DFT results

At the HSE06 with spin-orbit coupling level, LuCuSb$_2$ (P4/nmm) shows a SOC-induced band gap narrowing (HSE06) of 0.00 eV and a HSE06 gap w/o SOC of 0.00 eV. At the r2SCAN level, the (101) facet of CaY$_2$BeO$_5$ (Pnma) shows a surface energy σ of 1.35 J/m^2. According to r2SCAN, the (110) surface of TiMn2B4 (Immm) has a surface energy σ of 2.79 J/m^2. At the r2SCAN level, MgSe2O5 (Pbcn) shows a bulk modulus B$_0$ of 64 GPa. In the lab, BaO (Fm-3m) shows a cohesive energy of 983 kJ/mol (298 K, standard enthalpy of atomisation). At the AFQMC on cohesion (with the RPA's size correction) level, rock-salt BaO (Fm-3m) shows an E$_{coh}$ (AFQMC) of 5.12 eV per atom and a relative correlation contribution to the cohesive energy of 40.4 %. At the r2SCAN level, scheelite-type calcium molybdate shows a net magnetic moment μ of 0.00 μB/atom. According to r2SCAN, La$_3$Ni$_2$Ge$_2$ (Immm) has a net magnetic moment μ of 0.00 μB/atom. Experimentally, Ca2SnO4 (Pbam) has a band gap of 5.05 eV. At the HSE06 level, Ca2SnO4 (Pbam) shows a calculated band gap E$_g$ of 4.50 eV.